DFT results

- wurtzite GaN in P63mc, Mn on Ga's site next to a vacancy of Ga, charge +2, spin 5/2, about Cs symmetry, nucleus: Ga with 4 N at 1.93 to 1.95 Å, 6.11 Å from the atom with the most spin, mean of 2 alike: DD-PBE0 on HSE06 geometries (remark: a state with opposed spins is lower; the ground state is unsure; the isotropic part lacks core polarization) isotropic hf interaction constant a of ⁶⁹Ga -19.6 MHz, anisotropic part (A∥ − a_iso)/2 of the ⁶⁹Ga hyperfine interaction -0.25 MHz
- zinc-blende GaP in F-43m, pair made of H at an interstitial site and Ga-site Mg, charge -1, spin 1/2, about Cs symmetry, nucleus: Ga with 4 P at 2.32 to 2.37 Å, 7.76 Å from the atom with the most spin: HSE06 (remark: this charge is never the stable one; the isotropic part lacks core polarization) isotropic hf interaction constant a of ⁶⁹Ga 128 MHz, anisotropic part (A∥ − a_iso)/2 of the ⁶⁹Ga hyperfine interaction 3.98 MHz